Calculated properties

tantalum phosphide(102) [I4₁md] was studied in DFT-r2SCAN, where its E_surf equals 2.66 J m⁻².

Within DFT-r2SCAN, the (0001) surface of Ti2CoRu2IrAl2 [R3m] (no spin) (remark: may be polar) is found to have an E_surf of 3.13 J m⁻².

AgNbSe₃(001) [Pnma] was studied in r2SCAN+rVV10, where its E_surf equals 0.17 J m⁻².

The (100) surface of Si2ON2 [Imm2] was studied in DFT-r2SCAN, where its E_surf equals 1.89 J m⁻².

Within DFT-r2SCAN, ordered PbSe₀.₂S₀.₈(310) [I4/m] is found to have an E_surf of 0.18 J m⁻².

Within r2SCAN+rVV10, the (0001) surface of Rb2Na2Sn2Sb2BrCl [R3m] (remark: may be polar) is found to have an E_surf of 0.42 J m⁻².

La₅AuTe₄(001) [I4/mmm] was studied in DFT-r2SCAN, where its E_surf equals 0.44 J m⁻².

CuAsTeSe(100) [C2/m] was studied in r2SCAN+rVV10, where its E_surf equals 0.13 J m⁻².

Mg₂Zn₃Ga(10-10) [P6₃/mmc] was studied in DFT-r2SCAN, where its E_surf equals 0.79 J m⁻².

Within DFT-r2SCAN, Li₂MgCrRe₂B₆P₁₂(001) [Cm] (spin polarisation off) (remark: may be polar) is found to have an E_surf of 1.70 J m⁻².

The (001) surface of Mg2CoGaGe2 [P-4m2] (no spin) was studied in DFT-r2SCAN, where its E_surf equals 0.74 J m⁻².

Cs₂Rb₄Mn₂O₅(101) [P4₂/mnm] was studied in r2SCAN+U, where its E_surf equals 0.28 J m⁻².